formula	symmetry	method	remark	result
CsCuMnSe2	Cmme	r²SCAN+rVV10	-	E_above_hull 24 meV/atom; atomisation energy per atom 3.69 eV per atom; mass density 5.10 g/cm^3
Pt2Si	I4/mmm	DFT (r2SCAN)	metallic, and in good metals electrons carry most of the heat	κe (Wiedemann–Franz, 300 K) 170 W m-1 K-1; bulk-to-shear modulus ratio 3.03; longitudinal wave velocity 4.68 km/s; shear-wave speed cs 2.24 km/s; mean acoustic wave velocity 2.52 km/s; ΘD 301 K; κph,min 0.82 W m-1 K-1
Sr2Rh4GaAs3	P-4m2	DFT (r2SCAN)	-	absolute value of eQV_zz/h at the gallium nucleus 15.4 MHz; highest pure quadrupole resonance frequency of gallium 7.68 MHz
GdLu(PO4)2	I-4m2	DFT (r2SCAN)	-	E_above_hull 8 meV/atom; atomisation energy per atom 6.40 eV per atom; mass density 6.05 g/cm^3
BaCu2InSe4	I-42m	r²SCAN+rVV10	-	mean atoms-in-molecules (AIM) charge on Ba 1.45 e; mean atoms-in-molecules (AIM) charge on Cu 0.48 e; mean atoms-in-molecules (AIM) charge on In 1.12 e; mean atoms-in-molecules (AIM) charge on Se -0.88 e
Sc3Ni2Ru	P4/mmm	DFT (r2SCAN)	-	shear modulus 55.4 GPa; Young's modulus 145 GPa; Poisson coefficient 0.31; mass density 6.18 g/cm^3; bulk modulus under hydrostatic loading 126 GPa; Ranganathan–Ostoja-Starzewski anisotropy index 0.05
SrAgSn3	Cmcm	DFT (r2SCAN)	-	reflectance (λ = 450 nm) 59 %; reflectance (λ = 550 nm) 56 %; reflectance (λ = 633 nm) 54 %; reflectance (λ = 650 nm) 54 %
Ca3OSe2	C2/c	DFT (r2SCAN)	-	hole effective mass at 24° from the normal to the bc plane 1.2 m0; effective mass of holes in the [10−1] direction 1.6 m0; hole mass along the b-axis 1.7 m0
Pd2PtZn3	P4/mmm	DFT (r2SCAN)	-	mean atoms-in-molecules (AIM) charge on Pd -0.46 e; mean atoms-in-molecules (AIM) charge on Pt -0.69 e; mean atoms-in-molecules (AIM) charge on Zn 0.54 e
RbPuVS4	P21/m	r²SCAN+rVV10	-	n-type DOS effective mass 4.5 m0; effective density of states at the conduction band edge at 300 K 2.4e+20 cm⁻³; energy of the next same-spin conduction band above the lowest conduction band 0.00 eV; absolute energy difference between the majority- and minority-spin conduction band edges 0.75 eV; hole effective mass mh* 10 m0; effective hole mass for density of states calculations 7.9 m0
Tl2HgBr8	C2/m	r²SCAN+rVV10	-	E_f -0.51 eV per atom
MgNi2O4	Cm	r²SCAN+U	-	single-crystal elastic constant C46 22.9 GPa
Sr5Cr3O12Cl	P63	r²SCAN+U	-	E_above_hull 0.0 meV/atom; mass density 4.20 g/cm^3
SrRu2Ge2	I4/mmm	DFT (r2SCAN)	-	DOS(EF) 0.36 per eV per atom
AgSb3S6	P21/m	hybrid DFT (HSE06)	-	calculated band gap Eg 0.00 eV
C10H14N4O4S	Fdd2	r²SCAN+rVV10	-	hole mass along the b-axis 5.1 m0; hole mass parallel to the c-axis 8.8 m0; hole effective mass along a 19 m0
Ca2Pt3CuSn4	P-4m2	DFT (r2SCAN)	-	DOS(EF) 0.40 per eV per atom
Y2Mg3Cu	P63/mmc	DFT (r2SCAN)	-	Drude plasma frequency 3.16 eV; √⟨v_F²⟩ 3.16 ×10⁵ m/s; λ × ρ0 16.4 ×10⁻¹⁶ Ω m²; lowest plasma frequency ωp 2.79 eV; maximum plasma frequency 3.32 eV; product of bulk resistivity and mean free path (ρ0λ) along the optimal axis 14.8 ×10⁻¹⁶ Ω m²
cesium hexachloroplutonate(IV) (Cs2PuCl6)	P-3m1	r²SCAN+U	-	net magnetization 0.16 T
Zn5Al4	I4/mmm	DFT (r2SCAN)	-	ε1 at 633 nm -18; absorptive part ε2 of the complex permittivity for 633 nm light 23
Y5Pd2Al4	Pbam	DFT (r2SCAN)	-	ε1 at 633 nm -0.54; absorptive part ε2 of the complex permittivity for 633 nm light 20
La6MnBr10	P-1	r²SCAN+rVV10	-	largest sphere-integrated spin magnetic moment 3.25 μB
Rh3PdSn2	Pmc21	DFT (r2SCAN)	-	average Bader volume of Rh 16.6 Å³; average Bader volume of Pd 16.2 Å³; average Bader volume of Sn 14.9 Å³
C6H8F5NS	P-1	r²SCAN+rVV10	-	minimum H–N interatomic distance 1.04 Å; minimum C–H interatomic distance 1.08 Å; minimum C–C interatomic distance 1.37 Å; minimum S–F interatomic distance 1.58 Å; minimum H–F interatomic distance 1.61 Å
Sn2P	Cmcm	DFT (r2SCAN)	-	bulk modulus B 57 GPa
C10H17NO	P-1	r²SCAN+rVV10	-	absolute value of eQV_zz/h at the nitrogen nucleus 4.97 MHz; highest pure quadrupole resonance frequency of nitrogen 4.82 MHz
Ba2Pt3AgSi4	P-4m2	DFT (r2SCAN)	-	Si 3p orbital occupancy per atom 3.1; EF-referenced center of mass of the occupied Si 3p partial DOS -3.18 eV
dicesium telluride (Cs2Te)	Pnma	r²SCAN+rVV10	-	bandgap pressure coefficient αP 59.9 meV/GPa; calculated dE_g/d ln V -0.37 eV; calculated derivative of the smallest direct gap with respect to ln V -0.37 eV; bulk modulus under hydrostatic loading 6.2 GPa
Hf4FeRu3	Pmmm	DFT (r2SCAN)	-	shear modulus 101 GPa; Young's modulus 259 GPa; Poisson coefficient 0.28; mass density 13.5 g/cm^3; bulk modulus under hydrostatic loading 195 GPa; Ranganathan–Ostoja-Starzewski anisotropy index 0.31
Ca5Sn3H	I4/mcm	DFT (r2SCAN)	-	Fermi-level DOS projected onto Ca 3d orbitals (per eV per Ca atom) 0.44; Fermi-level DOS projected onto Sn 5s orbitals (per eV per Sn atom) 0.003; Fermi-level DOS projected onto Sn 5p orbitals (per eV per Sn atom) 1.13; Fermi-level DOS projected onto H 1s orbitals (per eV per H atom) 0.003
Ni14PdCu	Amm2	DFT (r2SCAN)	-	net magnetization 0.64 μB/atom
Sr2Ti2O5	Cmmm	DFT (r2SCAN)	-	site-averaged Ti spin moment (incl. induced contributions) 0.77 μB